Calculated properties

Crystal & Symmetry & Method & Current spin polarization P (majority minus minority) [%] & Smallest principal plasma frequency [eV] & Maximum plasma frequency over all directions [eV] & ρ_0λ [10⁻¹⁶ Ω m²] & Resistivity × electron MFP, best axis [10⁻¹⁶ Ω m²] & Resistivity times electron mean free path along the axis where the product is largest [10⁻¹⁶ Ω m²] \\
\hline
Ca2 O32 Ta15 & R-3 & DFT (r2SCAN) & 0.00 & 0.55 & 0.60 & 122.9 & 116.5 & 138.1 \\